* Bi$_{2}$CoNiZr$_{2}$ [#115]: r2SCAN (remark: doubtful) mixing enthalpy with respect to F-43m ZrNiBi and F-43m ZrCoBi -0.633 meV per atom